Computed values

antipolar orthorhombic (Pbca) Hf0.5Zr0.5O2 with Ca on 6.25% of the cation sites and compensating vacancies on 3.12% of the O sites, stress-free, one quasi-random Hf15Zr15Ca2O62 cell by r²SCAN+rVV10 → average effective coordination number of Ca 5.8, average bond distance of Ca to its bonded neighbors 2.312 Å, average effective coordination number of Hf 6.6, average bond distance of Hf to its bonded neighbors 2.123 Å, average effective coordination number of Zr 6.6, average bond distance of Zr to its bonded neighbors 2.145 Å
the gas-phase reaction BCl2(NEtMe) → BCl2 + NEtMe by ωB97M(2)//PBE0-D3(BJ) (remark: not checked against measurements) → reaction enthalpy for bond cleavage at 298 K 529.9 kJ mol⁻¹
the 180° domain wall on (010) in polar orthorhombic (Pca21) HfO2, with the tetragonal pattern reversed and the polar layers in register, which is locally Pbca, at -3% biaxial strain across the polar axis by r²SCAN+rVV10 → ⟨d(Hf)⟩ in the domain interior 2.117 Å, average length of the bonds formed by Hf at the domain boundary 2.116 Å, mean Hf bond length at the transition state for domain-wall motion 2.104 Å
electron-induced dipolar dissociation of gaseous HfH2F into F⁻ and HfH2⁺ by r²SCAN-D4//ωB97X-D3(BJ) (remark: not checked against measurements; a structure keeps a stray imaginary mode) → reaction threshold energy from thermochemistry at 0 K 10.97 eV